Computed values

Compound, Symmetry, System, Theory, Shear modulus of elasticity [GPa], Young modulus [GPa], observed
orthorhombic ReCoOs, Ama2, spin polarization neglected, r2SCAN, 187, 481, -
triclinic KMnCl₄, P1̄, -, r2SCAN+U+rVV10, 9, 24, -
cubic PN₂, Pa3̄, -, r2SCAN, 108, 273, -
cubic ordered Cs₀.₅Na₀.₅TaO₃, Fm3̄m, -, r2SCAN, 129.7, 321, -
Cs2Rh2Sn3O10, C2/m, -, r2SCAN, 54, 142, -
hexagonal BaHg₂, P6/mmm, -, r2SCAN, 6, 17, -
orthorhombic YNiZn, Pnma, -, PBE, 28.9, 78, -
MoPtSi, Pnma, -, r2SCAN, 96, 256, -
Zr2Co, I4/mcm, no spin, r2SCAN, 22, 62, -
BAs, R3m, -, r2SCAN, 139, 313, "BAs (cubic, F-43m): Young's modulus = 388 GPa (single crystal); BAs (zincblende, F-43m): shear modulus = 128 GPa (single crystal, averaged)"
orthorhombic TlCl, Cmcm, -, r2SCAN+rVV10, 8, 22, "TlCl (Pm-3m): shear modulus = 9.3 GPa, Young's modulus = 25 GPa"
cubic NiBe₃P₂, Pn3̄m, -, r2SCAN, 70, 180, -